Calculated properties

Calculations on Bi4Se5 [C2/m] with r2SCAN+rVV10 yield a heat of formation of -0.40 eV/atom. With r²SCAN, we obtain for Mg6Ga2O9 [R-3m] (no spin) a heat of formation of -2.68 eV/atom. Calculations on FeGa2S5 [Pmn21] with r2SCAN+rVV10 yield a heat of formation of -0.68 eV/atom. Calculations on Ba2NiAlN3 [C2/m] with r²SCAN yield a heat of formation of -0.64 eV/atom. With r²SCAN, we obtain for Sc2GaB2 [P4/mbm] a heat of formation of -0.59 eV/atom. With r²SCAN, we obtain for MgFe3CuAs4 [P-43m] a heat of formation of -0.03 eV/atom. Calculations on ZrWO4 [Pmn21] with r²SCAN yield a heat of formation of -2.82 eV/atom. With r2SCANh, we obtain for Na2HfS3 [C2/c] a heat of formation of -1.75 eV/atom. With r2SCAN+D4, we obtain for Bi3O2S3 [I4/mmm] a heat of formation of -0.83 eV/atom. Calculations on Mg3Co4Ge3 [I4/mmm] with r²SCAN yield a heat of formation of -0.18 eV/atom. Calculations on Sn3O2 [R-3m] with r2SCAN+rVV10 yield a heat of formation of -0.90 eV/atom. Calculations on sodium cobalt pyrophosphate [P-421m] with r2SCAN+U+rVV10 yield a heat of formation of -2.31 eV/atom. Calculations on Ba2GaO3 [P21/c] with r²SCAN yield a heat of formation of -2.52 eV/atom. Calculations on Fe2O3 [C2/m] with r2SCAN+U+rVV10 yield a heat of formation of -1.54 eV/atom. In the lab, Fe2O3 (R-3c) shows a formation enthalpy of -822.16 kJ/mol, or -1.7042 eV/atom (298 K). Calculations on Al2ZrS5 [Cmcm] with r2SCAN+rVV10 yield a heat of formation of -1.39 eV/atom. With r²SCAN, we obtain for Mn3IrCu3Te [C2/m] a heat of formation of 0.06 eV/atom.